When Ta2Pd [I4/mmm] is calculated with r²SCAN, the ρλ figure of merit for basal-plane transport is 6.604 10⁻¹⁶ Ω m² and the (ρλ)_c is 10.14 10⁻¹⁶ Ω m². When CrSi2 (P6222) is measured, the formation enthalpy is -77.4 kJ/mol (298.15 K). We ran PET-OMat-S (machine-learned potential) on tetragonal CrSi2 [P4/mmm] (remark: not the ground state) and found that its enthalpy of formation is -0.14 eV atom⁻¹. We ran MACE-MPA-0 (machine-learned potential) on triclinic AlInLi2S2Se2 [P1] and found that its min. optical phonon freq. at Γ (imag. as negative) is 79.20 1/cm. We ran HSE03 on orthorhombic AuLuOSe [Cmme] and found that its theoretical bandgap is 0.99 eV. When tetragonal As2CdK2Mg [P-4m2] is calculated with vdW-DF-C09, the volume per atom is 26.3 Å³/atom. When rhombohedral In5P4Sb [R3m] is calculated with PBEsol, the theoretical bandgap is 0.00 eV. When trigonal Au3FrS2 [P-3m1] is calculated with r2SCAN+SOC, the hole effective mass (harmonic mean over directions) is 0.612 m_0. We ran PBEsol on orthorhombic O2Ti [Pna2_1] (-2% uniaxial deformation along [010]) and found that its energy relative to the unstrained structure is 1.042 meV/atom and its σ_uniaxial (tensile > 0) is -0.676 GPa. We ran PBEsol on tetragonal AuIr4PdZn6 [I4/mmm] (+1% uniaxial deformation along [001]) and found that its volume per atom is 13.7 Å³/atom. When rhombohedral Cd5SSe5Zn [R3] ((0001) biaxial strain, ε = -0.5%) is calculated with HSE06, the a is 7.349 Å, the unit-cell parameter c is 20.93 Å, the ρ is 5.365 g/cc, the ⟨d_NN⟩ is 2.531 Å, the shortest Cd nearest-neighbour distance is 2.533 Å and the largest Cd–ligand distance in the first coordination shell is 2.663 Å. We ran r²SCAN on W2Ti [Cmmm] and found that its average DOS within approximately ±0.2 eV of the Fermi level is 1.081 states/eV per atom, its orientationally averaged unscreened plasma frequency is 6.549 eV and its bulk resistivity × MFP, directional mean is 6.124 10⁻¹⁶ Ω m². When Ag2Se (P212121) is measured, the band gap is 0.08 eV (293 K). We ran mBJ on orthorhombic Ag2Se [Pnma] and found that its theoretical bandgap is 0.27 eV.